Simulation summary

At the PBEsol on rescaled r2SCAN geometries level, the substitutional-interstitial Si-N pair (Si on the Ru site) in elemental ruthenium in No. 194 (3.39 Å pair in a 96-site cell, 3 host atoms common to both first shells, N–Ru coordination number 6) (remark: not checked against measurements; the interaction reaches far, so further shells and periodic images may matter) shows an Eb (positive if bound) of 0.136 eV.